DFT results

Pd9In2Bi (P4/mmm) by r²SCAN -> colour CIELAB (L*) 84, colour CIELAB (a*) 0.00, colour CIELAB (b*) 2, colour CIELAB (C*) 2
Mg2RhPd2Zn5 (P4/mbm) by r²SCAN -> colour CIELAB (L*) 80, colour CIELAB (a*) -2, colour CIELAB (b*) 1, colour CIELAB (C*) 2
Mn3GeN (I4/mcm) by r²SCAN -> colour CIELAB (L*) 76, colour CIELAB (a*) 1, colour CIELAB (b*) 3, colour CIELAB (C*) 3
Ta3NbS8 (R-3m) by r2SCAN+rVV10 -> colour CIELAB (L*) 70, colour CIELAB (a*) -2, colour CIELAB (b*) 28, colour CIELAB (C*) 28
TiMoSb4 (Cm) by r²SCAN -> colour CIELAB (L*) 77, colour CIELAB (a*) 0.00, colour CIELAB (b*) -1, colour CIELAB (C*) 1
Sr3AgIn (Cmcm) by r²SCAN -> colour CIELAB (L*) 77, colour CIELAB (a*) 12, colour CIELAB (b*) 6, colour CIELAB (C*) 14
Sr2CaPd (Cmcm) by r²SCAN -> colour CIELAB (L*) 82, colour CIELAB (a*) -4, colour CIELAB (b*) 18, colour CIELAB (C*) 19
ZrAu6In (Pmm2) by r²SCAN -> colour CIELAB (L*) 80, colour CIELAB (a*) 3, colour CIELAB (b*) 1, colour CIELAB (C*) 3
BaPt4B (P6/mmm) by r²SCAN -> colour CIELAB (L*) 78, colour CIELAB (a*) -3, colour CIELAB (b*) 5, colour CIELAB (C*) 6
Sc2Pt2Zn (Immm) by r²SCAN -> colour CIELAB (L*) 73, colour CIELAB (a*) 4, colour CIELAB (b*) 8, colour CIELAB (C*) 9
Sc4Bi2SbTe (P2/m) by r2SCAN+rVV10 -> colour CIELAB (L*) 71, colour CIELAB (a*) 0.00, colour CIELAB (b*) -2, colour CIELAB (C*) 2
Sn6PSe3S2 (C2/m) by r2SCAN+rVV10 -> colour CIELAB (L*) 83, colour CIELAB (a*) -3, colour CIELAB (b*) -4, colour CIELAB (C*) 5
Sc8C3O3N (R-3m) by r²SCAN -> colour CIELAB (L*) 63, colour CIELAB (a*) -1, colour CIELAB (b*) -3, colour CIELAB (C*) 3
Sr5ZnIn4 (P4/mmm) by r²SCAN -> colour CIELAB (L*) 81, colour CIELAB (a*) 1, colour CIELAB (b*) 0.00, colour CIELAB (C*) 1
CrMnFe6 (R-3m) by r²SCAN -> colour CIELAB (L*) 82, colour CIELAB (a*) 0.00, colour CIELAB (b*) 3, colour CIELAB (C*) 3
Cu8AuAl2 (C2/m) by r²SCAN -> colour CIELAB (L*) 84, colour CIELAB (a*) 8, colour CIELAB (b*) 10, colour CIELAB (C*) 13